Computed values

Q: What does TASK give for a Si vacancy close to the SiO<sub>2</sub>/4H-SiC interface, SiO<sub>2</sub> covering both polar faces of the 4H-SiC (depth 3.2 Å in 4H-SiC from interface 1, Si-face (0001) 4H-SiC/SiO<sub>2</sub>, 4-fold C-coordinated site) (remark: one site in one model; shallow levels aren't counted; the defect moves or rebonds away from this site)?
A: The stable charge with the Fermi level at the VBM of 4H-SiC is 2 e and the stable charge with the Fermi level at the CBM of 4H-SiC is -4 e.